In2Ga2SSe3 [Pm, No. 6], 2D sheet, 1L by PBEsol+D3(BJ) -> mean electron mass 0.20 electron masses
Hf2S3Se [Pm, No. 6], 2D sheet, 4L by rVV10 -> mean electron mass 0.44 electron masses
WSTe [R3m], sheet, 4 layers by r²SCAN+D3(BJ) (remark: doubtful) -> mean electron mass 0.65 electron masses
Pb3Ti2SnO9 [Cm, No. 8] by LAK (remark: doubtful) -> mean electron mass 1.71 electron masses
Cd4ZnO5 [R3m, No. 160] by HISS -> mean electron mass 0.24 electron masses
BeTl2GeTe4 [I-42m, No. 121] by HSEsol -> mean electron mass 0.52 electron masses
Cr2Ag2SbS6 [C2/m, No. 12] by DFT (PBEsol) -> mean electron mass 0.40 electron masses
ThNAt [P4/nmm], sheet, 1 layer by r²SCAN+rVV10 -> mean electron mass 0.55 electron masses